Within B3LYP, AgSbSe [Pnma] (remark: doubtful: the run may have ended in a false, metastable or unconverged electronic or spin state) is found to have a calculated lowest direct bandgap of 0.261 eV.
Within r2SCAN meta-GGA, AsCd2Cu2P [P-6m2] is found to have a theoretical density of 7.110 g/cc, an average nearest-neighbor distance of 2.537 angstrom, an a-axis length of 4.014 angstrom, a cell length c of 7.663 angstrom and an avg. NN distance at the Cd site (12 neighbors) of 3.007 angstrom.
InNi2 [Pnma] (+0.5% [001] uniaxial strain) was studied in PET-MAD-S 1.6 (machine-learned potential), where its E_strain equals 0.164 meV atom⁻¹ and its σ_uniaxial (tensile > 0) equals 0.764 GPa.
Within WC, Co2Ta [Fd-3m] (FM spin arrangement) is found to have a magnetic moment of 0.21 μ_B/atom.
Within r2SCAN+D3(BJ), carbon subsulfide (C3S2) [Cmce] (+1.5% [100]/[010] shear strain) is found to have a calculated lowest direct bandgap of 2.083 eV.
Within r2SCAN meta-GGA, FeRhZr4 [I422] is found to have a volume of 19.4 Å3/atom.
cubic perovskite lead metastannate was studied in r2SCAN meta-GGA, where its median photon energy hν for optical transitions equals 6.608 eV.
Ge2HfO6Sr [F-43m] (lattice parameters set to SrHfPb2O6 values) was studied in HSE06 hybrid DFT, where its calculated band gap equals 3.09 eV.
Within optPBE-vdW, Al3As2Ga3Sb4 [P3m1] (-2.4% isotropic strain within the (10-10) plane) is found to have a calculated band gap of 0.00 eV.
Al5Ga2Sb7 [R3m] ((0001) biaxial strain, ε∥ = +2%, ε⊥ = 0) was studied in r2SCAN meta-GGA, where its direction-averaged hole mass mh (harmonic mean) equals 0.142 m0, its E_strain equals 9.565 meV atom⁻¹ and its ⟨σ∥⟩ (tension positive) equals 2.515 GPa.
Within DFT (PBEsol), FePbZr [Ima2] is found to have a DOS near EF (about ±0.2 eV) of 0.789 states/eV per atom.
Within revTPSS, B4P3Sb [Amm2] is found to have a volume of 13.1 Å3/atom.
FeNb3Zr [R3m] was studied in HSE06 hybrid DFT (remark: doubtful: it includes the strain energy of another functional's geometry), where its ΔEf equals 0.38 eV/atom.
Within DFT (PBEsol), Al8AsGa2P4Sb5 [C2] is found to have an effective mass of electrons of 0.17 m0.
Within DFT (PBEsol), Sr2HgPBi [P21/m] is found to have a volume of 31.7 Å3/atom.
HgPb5S4Se2 [P-6m2] was studied in HSE06 hybrid DFT, where its volume equals 32.6 Å3/atom.